formula & space group & case & theory & remark & result \\
\hline
NdTlS2 & R-3m & Tl_i defect & r²SCAN+rVV10 with HSE06 band edges & further charges may be stable; 4f levels left out & (+/0) donor level above the valence band 1.41 eV; (+/0) donor level below the conduction band 0.75 eV \\
olivine-type Mg2GeS4 & - & F_S defect, Wyckoff position 8d at (0.17, 0.52, 0.25) & r²SCAN with HSE06 band edges & further charges may be stable & ZPL position for hole capture by a center of charge -1 2.02 eV; relaxation energy for hole capture in charge state -1 0.88 eV; average phonon energy ⟨ħω⟩ for hole trapping at a defect of charge -1 30 meV; lower-bound Huang-Rhys factor for capture of a hole by the defect with charge -1 29.9; classical nonradiative hole-trapping barrier (defect charge -1 before capture) 0.37 eV; emission maximum assuming radiative hole capture by a center of charge -1 1.14 eV \\
Cu3POSe3 & Cm & Se_i defect & r²SCAN with HSE06 band edges & further charges may be stable & N_unpaired (q = 0) 0.00; N_unpaired (q = -1) 1; N_unpaired (q = -2) 0.00 \\
Zn2Sr2O2SeS & P3m1 & Va_O defect, Wyckoff 1c, x = 2/3, y = 1/3, z = 0.94, under growth conditions that most favour this defect & r²SCAN with HSE06 band edges & further charges may be stable & defect formation energy at mid-gap 1.60 eV \\
MoSeS & P6_3/mmc & random alloy & r²SCAN+rVV10 & - & formation enthalpy -0.87 eV per atom \\
GaAgPdMg(100) & F-43m & half a plane of PdAg termination above MgGa & r2SCAN & - & outward displacement of the outermost Pd atoms relative to the slab centre -0.30 Å; outward displacement of the outermost Ag atoms relative to the slab centre -0.14 Å \\
Ir2CaSi2(101) & I4/mmm & half a plane of Ca termination above Ir & r2SCAN & - & outward displacement of the outermost Ca atoms relative to the slab centre -0.11 Å \\
YAG (Al5Y3O12) & Ia-3d & Mg_Y defect, Δμ at the growth limit of lowest defect ΔH_f & r²SCAN with HSE06 band edges & further charges may be stable & formation energy in the +1 charge state with the Fermi level at the valence band maximum 2.15 eV; formation energy in the 0 charge state with the Fermi level at the valence band maximum 2.29 eV; formation energy in the -1 charge state with the Fermi level at the valence band maximum 3.92 eV \\
SrSc2S4 & Pnma & Li on Sr's site & r²SCAN with HSE06 band edges & further charges may be stable & (0/−) acceptor level above the valence band 0.10 eV; (0/−) acceptor level below the conduction band 2.24 eV \\
Zn0.733Cr0.267Te & F-43m & random alloy & r²SCAN+rVV10 & - & formation enthalpy -0.41 eV per atom \\
Al2TeSe2 & I4_1md & Va_Te defect & r²SCAN+rVV10 with HSE06 band edges & further charges may be stable & (2+/0) transition level above the valence band 0.45 eV; (2+/0) transition level below the conduction band 2.84 eV; (0/−) acceptor level above the valence band 2.41 eV; (0/−) acceptor level below the conduction band 0.87 eV; (−/2−) double acceptor level above the valence band 2.95 eV; (−/2−) double acceptor level below the conduction band 0.34 eV \\
Sc3GaN & Pm-3m & dilute Si solute & r2SCAN & it replaces Ga; with a chemical potential of -2.04 eV for the replaced atom & impurity solution energy relative to its pure element -1.83 eV \\
rutile TiO2 & P4_2/mnm & Ta_Ti defect & r²SCAN with HSE06 band edges & further charges may be stable & emission FWHM at 300 K for hole capture in charge state 0 0.56 eV \\
CrMnAs & P4/nmm & (100) surface, ending in CrMnAs over CrMnAs & r2SCAN & - & direction-averaged surface stress (tensile positive) 0.9 N/m \\
FePO4 & Cmcm & (111) surface, ending in half a plane of Fe over O, from the bulk band edges & r²SCAN+U & - & ionization potential 8.69 eV \\
BiInPd2Ti2(101) & I-42d & TiBi termination above Pd and TiIn, from the bulk band edges & HSE06 & - & ionization potential 4.34 eV \\